{"formula": "Ba₂PbO₄", "sg": "No. 55", "case": "on the lattice of Sr2PbO4", "xc": "DFT (r2SCAN)", "average nearest-neighbor distance ⟨dNN⟩ [angstrom]": 2.254, "⟨dNN⟩ (Ba site, 7-fold coordination) [angstrom]": 2.624}
{"formula": "LaFeNi₄", "sg": "No. 187", "case": "+2.25% biaxial strain in the (0001) plane, other dimensions held", "xc": "DFT (PBEsol)", "average nearest-neighbor distance ⟨dNN⟩ [angstrom]": 2.528, "distance from nickel to the closest atom in its first coordination shell [angstrom]": 2.446, "longest Ni–X distance (X = first-shell neighbor) [angstrom]": 2.547}
{"formula": "Cs₂NaLaCl₆", "sg": "No. 225", "case": "on the lattice of Cs2NaInCl6", "xc": "DFT (PBEsol)", "average nearest-neighbor distance ⟨dNN⟩ [angstrom]": 2.806, "⟨dNN⟩ (La site, 6-fold coordination) [angstrom]": 2.683}
{"formula": "RuPtNi₂Si₄", "sg": "No. 6", "case": "+3% uniaxial strain along [100], other dimensions held", "xc": "DFT (PBE)", "average nearest-neighbor distance ⟨dNN⟩ [angstrom]": 2.374, "distance from platinum to the closest atom in its first coordination shell [angstrom]": 2.413, "longest Pt–X distance (X = first-shell neighbor) [angstrom]": 2.940}
{"formula": "SnSeTe", "case": "sheet", "xc": "DFT (PBEsol)", "average nearest-neighbor distance ⟨dNN⟩ [angstrom]": 2.795, "thickness between the outermost atoms [angstrom]": 3.393, "a-axis length [angstrom]": 3.904, "⟨dNN⟩ (Sn site, 6-fold coordination) [angstrom]": 2.824}
{"formula": "ordered Ga₀.₅Al₀.₅As", "sg": "No. 115", "case": "on the lattice of GaAlP2", "xc": "DFT (PBEsol)", "average nearest-neighbor distance ⟨dNN⟩ [angstrom]": 2.361, "⟨dNN⟩ (As site, 4-fold coordination) [angstrom]": 2.362}
{"formula": "ordered LuGa₀.₅Al₀.₅O₃", "sg": "No. 146", "case": "on the lattice of In2GaAlO6", "xc": "DFT (PBEsol)", "average nearest-neighbor distance ⟨dNN⟩ [angstrom]": 1.957, "⟨dNN⟩ (Lu site, 6-fold coordination) [angstrom]": 2.213}
{"formula": "CdCoO2", "sg": "Pmmm", "case": "on the lattice of CdMnO2", "xc": "DFT (PBE)", "average nearest-neighbor distance ⟨dNN⟩ [angstrom]": 2.313, "⟨dNN⟩ (Co site, 6-fold coordination) [angstrom]": 2.318}
{"formula": "Al₂NP", "sg": "No. 156", "case": "on the lattice of Ga2NP", "xc": "DFT (PBE)", "average nearest-neighbor distance ⟨dNN⟩ [angstrom]": 2.068, "mean first-shell distance at the Al site [angstrom]": 2.140}
{"formula": "VSe₂", "case": "sheet", "xc": "DFT (PBE)", "average nearest-neighbor distance ⟨dNN⟩ [angstrom]": 2.505, "thickness between the outermost atoms [angstrom]": 3.200, "a-axis length [angstrom]": 3.338, "⟨dNN⟩ (Se site, 3-fold coordination) [angstrom]": 2.505}
{"formula": "PdMnSbBi", "sg": "No. 156", "case": "+1.5% biaxial strain in the (0001) plane, other dimensions held", "xc": "DFT (PBEsol)", "average nearest-neighbor distance ⟨dNN⟩ [angstrom]": 2.746, "distance from palladium to the closest atom in its first coordination shell [angstrom]": 2.683, "longest Pd–X distance (X = first-shell neighbor) [angstrom]": 2.857}
{"formula": "BiSbSe₂Te", "case": "sheet, +1.5% biaxial strain in its plane", "xc": "DFT (PBEsol)", "average nearest-neighbor distance ⟨dNN⟩ [angstrom]": 2.899, "thickness between the outermost atoms [angstrom]": 7.071, "distance from antimony to the closest atom in its first coordination shell [angstrom]": 2.815, "longest Sb–X distance (X = first-shell neighbor) [angstrom]": 3.142}
{"formula": "ordered In₀.₈Al₀.₂P₀.₄Sb₀.₆", "sg": "No. 8", "case": "on the lattice of In4AlAs2Sb3", "xc": "DFT (PBEsol)", "average nearest-neighbor distance ⟨dNN⟩ [angstrom]": 2.677, "⟨dNN⟩ (P site, 4-fold coordination) [angstrom]": 2.629}
{"formula": "zircon-type ScPO4", "sg": "I41/amd", "case": "+1.5% uniaxial strain along [110], other dimensions held", "xc": "DFT (PBEsol)", "average nearest-neighbor distance ⟨dNN⟩ [angstrom]": 1.652, "distance from scandium to the closest atom in its first coordination shell [angstrom]": 2.174, "longest Sc–X distance (X = first-shell neighbor) [angstrom]": 2.250}
{"formula": "FeP₂", "sg": "No. 58", "case": "on the lattice of FeAs2", "xc": "DFT (PBE)", "average nearest-neighbor distance ⟨dNN⟩ [angstrom]": 2.389, "⟨dNN⟩ (P site, 4-fold coordination) [angstrom]": 2.398}
{"formula": "YScInN₃", "sg": "No. 8", "case": "+4.5% shear strain between [001] and [010]", "xc": "DFT (r2SCAN)", "average nearest-neighbor distance ⟨dNN⟩ [angstrom]": 2.275, "distance from scandium to the closest atom in its first coordination shell [angstrom]": 2.228, "longest Sc–X distance (X = first-shell neighbor) [angstrom]": 2.434}
{"formula": "ordered Mg₀.₄Cd₀.₆S₀.₂Te₀.₈", "sg": "No. 8", "case": "-2.4% uniaxial strain along [010], other dimensions held", "xc": "DFT (PBE)", "average nearest-neighbor distance ⟨dNN⟩ [angstrom]": 2.695, "distance from cadmium to the closest atom in its first coordination shell [angstrom]": 2.587, "longest Cd–X distance (X = first-shell neighbor) [angstrom]": 2.850}
{"formula": "Ti2NbHfSi4", "sg": "Pmm2", "case": "on the lattice of Ti2NbVSi4", "xc": "DFT (PBE)", "average nearest-neighbor distance ⟨dNN⟩ [angstrom]": 2.548, "⟨dNN⟩ (Hf site, 12-fold coordination) [angstrom]": 2.805}
{"formula": "ordered WS₁.₅Te₀.₅", "sg": "No. 44", "case": "+1% uniaxial strain along [100], other dimensions held", "xc": "PBE+D3(BJ)", "average nearest-neighbor distance ⟨dNN⟩ [angstrom]": 2.457, "distance from tellurium to the closest atom in its first coordination shell [angstrom]": 2.705, "longest Te–X distance (X = first-shell neighbor) [angstrom]": 2.722}
{"formula": "Pb2GeSi5", "sg": "Cm", "case": "on the lattice of Sn2GeSi5", "xc": "DFT (PBEsol)", "average nearest-neighbor distance ⟨dNN⟩ [angstrom]": 2.434, "⟨dNN⟩ (Pb site, 4-fold coordination) [angstrom]": 2.655}
{"formula": "ZrOHCl", "sg": "No. 25", "case": "+1.6% biaxial strain in the (001) plane, other dimensions held", "xc": "DFT (PBE)", "average nearest-neighbor distance ⟨dNN⟩ [angstrom]": 1.718}
{"formula": "CdCl₂", "sg": "No. 166", "case": "+1.5% biaxial strain in the (0001) plane, other dimensions held", "xc": "r2SCAN+D3(BJ)", "average nearest-neighbor distance ⟨dNN⟩ [angstrom]": 2.656, "distance from chlorine to the closest atom in its first coordination shell [angstrom]": 2.656, "longest Cl–X distance (X = first-shell neighbor) [angstrom]": 2.656}
{"formula": "PtNiGeSi", "sg": "No. 4", "case": "-2.25% uniaxial strain along [100], other dimensions held", "xc": "DFT (PBE)", "average nearest-neighbor distance ⟨dNN⟩ [angstrom]": 2.410, "distance from nickel to the closest atom in its first coordination shell [angstrom]": 2.394, "longest Ni–X distance (X = first-shell neighbor) [angstrom]": 3.039}
{"formula": "ordered Sn₀.₅Si₀.₅O₂", "sg": "No. 65", "case": "+1% biaxial strain in the (001) plane, other dimensions held", "xc": "DFT (PBEsol)", "average nearest-neighbor distance ⟨dNN⟩ [angstrom]": 1.852, "distance from silicon to the closest atom in its first coordination shell [angstrom]": 1.781, "longest Si–X distance (X = first-shell neighbor) [angstrom]": 1.871}